Computed values

With r2SCAN+rVV10, we obtain for Fr5IBr4 (Immm) a field gradient Vzz (I) of -2.39 ×10²¹ V/m², a field gradient's asymmetry (I) of 0.97, a quadrupole coupling size (I) of 39.8 MHz and a highest NQR line (I) of 10.6 MHz.